## AlSiTe3 (space group P-31m)
r2SCAN+D4 results
V/N: 29 Å³/atom

## Ca3 O32 P8 Sn1 V4 (space group Cm, No. 8)
HSE06 results
V/N: 12 Å³/atom